First-principles data

Task: estimate the DD-RSH-CAM result for Ag substituting for Si ($\mathrm{Ag_{Si}}$) in sinoite (N$_2$OSi$_2$).
Answer: maximum stable charge state 1 e

Task: estimate the DD-RSH-CAM result for an interstitial Cu atom ($\mathrm{Cu_{i}}$) in sphalerite TeZn (remark: a lower state may be missing; a further charge may be stable; this method missed its lab check).
Answer: maximum stable charge state 1 e

Task: estimate the HSE06 result for Gd on Ge's site in cristobalite-like GeSe2 [I-42d] (remark: not checked against measurements).
Answer: maximum stable charge state 1 e and minimum stable charge state -1 e

Task: estimate the DD-RSH-CAM result for an interstitial Ar atom ($\mathrm{Ar_{i}}$) in hexagonal La$_2$O$_3$ (remark: the carriers may be the host's own; a lower state may be missing; the guest may have taken a host atom's site; a further charge may be stable; this method missed its lab check).
Answer: maximum stable charge state 2 e